Calculated properties

CrO(PO4) in #85 was studied in HSE06+D3, where its heat of formation equals -1.96 eV/atom.

the CaMgO2 (010) surface in #59 was studied in r2SCAN, where its ionisation energy equals 4.58 eV.

Experimentally, CoAl (Pm-3m) has a bulk modulus of 162 GPa (CsCl type). β-CoAl was studied in r2SCAN, where its incompressibility equals 177 GPa.

LiBC in P63/mmc was studied in G₀W₀@r2SCAN, before the exciton, where its theoretical G0W0 band gap without excitonic effects equals 1.72 eV.

ordered Mg0.5Cd0.5Se in #115 was studied in AFQMC on cohesion (with the RPA's size correction), where its AFQMC cohesive energy equals 3.08 eV/atom and its correlation fraction of the cohesive energy (E_coh^corr/E_coh) equals 33.1 %.

Li3Ho5S8 in #139 was studied in r2SCAN, where its ρ equals 5.72 g/cm³, its energy above the convex hull of competing phases equals 9 meV per atom and its DOS(E_F) equals 0.18 per eV per atom.

Within r2SCAN+rVV10, Pb4SnTe5 in #166 is found to have a magnetization M of 0.00 μ_B/atom.

Measurements on ZnSb2O6 (P42/mnm) find a density of 6.73 g/cm³ (ordoñezite, calculated from X-ray cell). Within r2SCAN, ZnSb2O6 in #136 is found to have a ρ of 6.60 g/cm³, an energy above the convex hull of competing phases of -117 meV per atom and a cohesion energy of 4.23 eV/atom.